DFT results

We ran DFT (r2SCAN) on Sn₂Cu₃Sr [C2/m, No. 12] and found that its mean Bader basin volume (Sr) is 20.9 Å³, its mean Bader basin volume (Cu) is 15.8 Å³ and its mean Bader basin volume (Sn) is 28.8 Å³. We ran r2SCAN+U shifted to the HSE06 gap on Sr4MnF10 [I4/m] and found that its onset of direct absorption at 1 per μm is 8.36 eV, its theoretical onset above band gap is 1.72 eV, its onset of direct absorption at 10 per μm is 8.83 eV, its direct absorption at 589 nm is 0.00 per μm and its efficiency of an ideal solar cell 0.5 μm thick by direct absorption is 0.0 %. When AlMnLa₂S₆ [P2₁/c, No. 14] is calculated with DFT (r2SCAN), the volume is 21.1 Å³ per atom. We ran hybrid DFT (HSE06) on V₂TlRb₃O₈ [P3̄m1, No. 164] and found that its theoretical band gap is 4.06 eV. When Sc5Ga2As [Amm2] is calculated with DFT (r2SCAN), the nearest neighbours (Sc–As) is 2.73 Å and the nearest neighbours (Sc–Ga) is 2.74 Å. When ZnAgMgSr [R3m, No. 160] is calculated with DFT (r2SCAN), the mean Bader charge (Sr) is 1.35 e, the mean Bader charge (Mg) is 1.37 e, the mean Bader charge (Ag) is -1.60 e and the mean Bader charge (Zn) is -1.12 e. When TlVSe₂O₈ [C2/m, No. 12] is calculated with DFT (r2SCAN), the nearest neighbours (Se–O) is 1.62 Å, the nearest neighbours (V–O) is 1.99 Å and the nearest neighbours (Tl–O) is 2.94 Å. We ran DFT (r2SCAN) on Ga₂ZnCu₂Pt₂ [C2/m, No. 12] and found that its plasma frequency is 6.28 eV, its rms Fermi velocity is 10.0 ×10⁵ m/s, its resistivity times mean free path is 13.2 ×10⁻¹⁶ Ω m², its lowest plasma frequency is 4.57 eV, its highest plasma frequency is 7.83 eV and its resistivity times mean free path along best axis is 8.75 ×10⁻¹⁶ Ω m².